DFT results

Calculations on SrRu₂O₆ [P6₃/mcm, no. 193] with DFT-r2SCAN yield a mean net atomic charge of Sr from Bader analysis of 1.71 e, a mean net atomic charge of Ru from Bader analysis of 2.13 e and a mean net atomic charge of O from Bader analysis of -0.99 e.

Calculations on CaCuMnTe₃ [P2₁/m, no. 11] with r²SCAN+rVV10 yield a rigidity modulus of 16.6 GPa, an elastic modulus of 43.8 GPa, a negative ratio of transverse to axial strain of 0.32, a ρ of 5.89 g/cm^3, a bulk modulus −V(∂P/∂V) of 38.3 GPa and an elastic anisotropy (universal index) of 1.5.

Calculations on Rb₄InAsCl₁₂ [P4/mmm, no. 123] with r²SCAN+rVV10 yield a mean net atomic charge of Rb from Bader analysis of 0.88 e, a mean net atomic charge of In from Bader analysis of 1.72 e, a mean net atomic charge of As from Bader analysis of 1.82 e and a mean net atomic charge of Cl from Bader analysis of -0.59 e.

Calculations on La₂ZnGa₁₀ [I4/mmm, no. 139] with DFT-r2SCAN yield a λ at the reflectance dip of 440 nm and a reflectance at the dip of 63 %.

With r²SCAN+rVV10, we obtain for Cs₂Sn(NH₂)₆ [P3̄, no. 147] a 11 component of the elastic stiffness tensor in Voigt notation of 31.3 GPa, a 12 component of the elastic stiffness tensor in Voigt notation of 8.8 GPa, a 13 component of the elastic stiffness tensor in Voigt notation of 12.3 GPa, a 33 component of the elastic stiffness tensor in Voigt notation of 30.7 GPa, a 44 component of the elastic stiffness tensor in Voigt notation of 10.9 GPa and a 14 component of the elastic stiffness tensor in Voigt notation of 1.7 GPa.

With DFT-r2SCAN, we obtain for Sc3HfFe8 [R3m] a mean net atomic charge of Sc from Bader analysis of 1.42 e, a mean net atomic charge of Hf from Bader analysis of 1.25 e and a mean net atomic charge of Fe from Bader analysis of -0.69 e.

Calculations on Fe(CO₃)(O₂) [P1, no. 1] with r²SCAN+U+rVV10 yield a Pugh's ratio B/G of 2.37, a P-wave velocity V_P of 5.50 km s⁻¹, a transverse elastic wave velocity v_t of 2.86 km s⁻¹, an average sound speed v_avg of 3.20 km s⁻¹, a characteristic Debye temperature Θ of 433 K and a κ_ph,min of 1.3 W/m-K.

With DFT-r2SCAN, we obtain for Cs₂NpF₆ [P3̄m1, no. 164] a shortest Np–F bond length of 2.17 Å and a shortest Cs–F bond length of 3.05 Å.